DFT-LDA run on Al2 Ru1 (1 1 0) surface (Fm-3m), slab thickness = 10.2 Å finished: surface energy = 1.72 J/m²
PET-MAD-S 1.6 (machine-learned potential) run on Ge1 P2 Si1 (0 1 0) surface (Cm), slab thickness = 5.2 Å finished: surface energy = 0.93 J/m²